DFT results

mTASK predicts that rhombohedral AgCN (space group R3m, rhombohedral) has a computed bandgap of 4.7 eV.